DFT-HSE06 gives Rb2CuSbCl6 [No. 225] a calculated minimum direct energy gap of 2.85 eV.